Simulation summary

r²SCAN run on amorphous In-Ga-Zn-O (In:Ga:Zn = 2:3:1), O atom (bonded to 3 In; 2.62 Å from the defect) at an O vacancy with one H 3.4 Å away (charge -1; as H on metal; the missing O was bonded to 2 In, 1 Ga and 1 Zn; the metals nearest to the vacant site are In at 1.5 Å, In at 1.8 Å, In at 2.6 Å, In at 2.8 Å and Ga at 3.4 Å) (remark: not checked against measurements; a learned potential made the glass; metals trap two of the electrons, and in HSE06 such forms are almost never as stable as charge +1; without the cell's charged background, about 0.2 eV higher per unit of positive charge; with the core hole its sign may differ) finished: initial-state O 1s core-level binding energy shift relative to the O average in the defect-free film = -0.54 eV, O 1s BE shift (initial state only, same atom, defective minus pristine) = 0.20 eV
r²SCAN run on amorphous Ga-Zn oxide (Ga:Zn = 1:2), O atom (bonded to 3 Ga; 3.32 Å from the defect) at an O vacancy (charge 0; the missing O was bonded to 1 Ga and 3 Zn; nearest metals Zn at 1.7 Å, Zn at 1.8 Å, Zn at 1.9 Å, Ga at 3.0 Å and Zn at 3.2 Å) (remark: not checked against measurements; a learned potential made the glass; includes a lasting rearrangement of the glass; with the core hole its sign may differ) finished: initial-state O 1s core-level binding energy shift relative to the O average in the defect-free film = 0.97 eV, O 1s BE shift (initial state only, same atom, defective minus pristine) = 0.06 eV
r²SCAN run on amorphous Ga-Zn-O with Ga:Zn = 5:1, O atom (neighbours Ga at 1.84 Å (which has 4 O), Ga at 1.85 Å (5 O), Ga at 2.02 Å (4 O); 2.54 Å from the defect) at an O vacancy holding two H (charge 0; as two H on metals; the missing O was bonded to 2 Ga and 1 Zn; nearest metals Ga at 1.7 Å, Ga at 1.9 Å, Zn at 2.0 Å, Ga at 3.0 Å and Ga at 3.2 Å) (remark: not checked against measurements; a learned potential made the glass; with the core hole its sign may differ) finished: initial-state O 1s core-level binding energy shift relative to the O average in the defect-free film = -0.23 eV, O 1s BE shift (initial state only, same atom, defective minus pristine) = -0.54 eV
r²SCAN run on amorphous In-Ga-Zn-O (In:Ga:Zn = 1:3:2), O atom (bonded to 2 In and 1 Ga; to 1 In and 2 Ga without the defect; 2.47 Å from the defect) at interstitial H (charge -1; as H on metal; nearest metals In at 1.8 Å, In at 2.3 Å, Ga at 2.4 Å, Ga at 2.7 Å and Ga at 3.1 Å) (remark: not checked against measurements; a learned potential made the glass; usually not the lowest form at this charge; includes a lasting rearrangement of the glass; without the cell's charged background, about 0.2 eV higher per unit of positive charge; with the core hole its sign may differ) finished: initial-state O 1s core-level binding energy shift relative to the O average in the defect-free film = -0.30 eV, O 1s BE shift (initial state only, same atom, defective minus pristine) = -0.39 eV
r²SCAN run on amorphous In-Ga oxide (In:Ga = 1:1), O atom (bonded to 2 In and 1 Ga; 3.00 Å from the defect) at an O vacancy holding one H (charge -1; as H on metal; the missing O was bonded to 2 In and 1 Ga; nearest metals Ga at 1.9 Å, In at 2.3 Å, In at 2.5 Å, In at 3.6 Å and Ga at 3.7 Å) (remark: not checked against measurements; a learned potential made the glass; it may ionize in a larger cell; metals trap two of the electrons, and in HSE06 such forms are almost never as stable as charge +1; without the cell's charged background, about 0.2 eV higher per unit of positive charge; with the core hole its sign may differ) finished: initial-state O 1s core-level binding energy shift relative to the O average in the defect-free film = -0.27 eV, O 1s BE shift (initial state only, same atom, defective minus pristine) = 0.01 eV
r²SCAN run on amorphous In-Ga-Zn oxide (In:Ga:Zn = 2:1:3), O atom (bonded to 2 In and 1 Zn; 3.98 Å from the defect) at an O vacancy holding one H (charge +1; as H on metal; the missing O was bonded to 2 In and 2 Zn; nearest metals Zn at 2.0 Å, In at 2.1 Å, In at 2.4 Å, Zn at 2.5 Å and Zn at 3.5 Å) (remark: not checked against measurements; a learned potential made the glass; without the cell's charged background, about 0.2 eV higher per unit of positive charge; with the core hole its sign may differ) finished: initial-state O 1s core-level binding energy shift relative to the O average in the defect-free film = -0.48 eV, O 1s BE shift (initial state only, same atom, defective minus pristine) = 0.05 eV
r²SCAN run on amorphous In-Zn-O with In:Zn = 1:5, O atom (bonded to 1 In and 2 Zn; to 2 In and 2 Zn without the defect; 2.03 Å from the defect) at an O vacancy (charge +2; the missing O was bonded to 2 In and 2 Zn; nearest metals In at 2.4 Å, In at 2.5 Å, Zn at 2.6 Å, Zn at 2.6 Å and Zn at 3.4 Å) (remark: not checked against measurements; a learned potential made the glass; without the cell's charged background, about 0.2 eV higher per unit of positive charge; with the core hole its sign may differ) finished: initial-state O 1s core-level binding energy shift relative to the O average in the defect-free film = -0.13 eV, O 1s BE shift (initial state only, same atom, defective minus pristine) = 0.04 eV
r²SCAN run on amorphous Ga-Zn-O with Ga:Zn = 1:1, O atom (bonded to 2 Ga and 1 Zn; to 1 Ga and 2 Zn without the defect; 2.34 Å from the defect) at an O vacancy (charge +2; the missing O was bonded to 2 Ga and 1 Zn; nearest metals Ga at 1.9 Å, Zn at 2.0 Å, Ga at 2.7 Å, Ga at 3.3 Å and Zn at 3.4 Å) (remark: not checked against measurements; a learned potential made the glass; without the cell's charged background, about 0.2 eV higher per unit of positive charge; with the core hole its sign may differ) finished: initial-state O 1s core-level binding energy shift relative to the O average in the defect-free film = 0.31 eV, O 1s BE shift (initial state only, same atom, defective minus pristine) = 0.71 eV
r²SCAN run on amorphous In-Ga-O with In:Ga = 1:5, O atom (bonded to 3 Ga; 3.20 Å from the defect) at an O vacancy (charge +2; the missing O was bonded to 1 In and 2 Ga; nearest metals Ga at 2.2 Å, In at 2.3 Å, Ga at 2.7 Å, Ga at 2.9 Å and Ga at 3.3 Å) (remark: not checked against measurements; a learned potential made the glass; without the cell's charged background, about 0.2 eV higher per unit of positive charge; with the core hole its sign may differ) finished: initial-state O 1s core-level binding energy shift relative to the O average in the defect-free film = 0.42 eV, O 1s BE shift (initial state only, same atom, defective minus pristine) = 0.15 eV
r²SCAN run on amorphous In-Ga-Zn-O (In:Ga:Zn = 10:1:1), O atom (bonded to 3 In; 3.91 Å from the defect) at interstitial H (charge -1; as a hydroxyl; nearest metals Ga at 2.5 Å, In at 2.7 Å, In at 2.9 Å, In at 2.9 Å and In at 2.9 Å) (remark: not checked against measurements; a learned potential made the glass; metals trap two of the electrons, and in HSE06 such forms are almost never as stable as charge +1; without the cell's charged background, about 0.2 eV higher per unit of positive charge; with the core hole its sign may differ) finished: initial-state O 1s core-level binding energy shift relative to the O average in the defect-free film = -0.92 eV, O 1s BE shift (initial state only, same atom, defective minus pristine) = -0.12 eV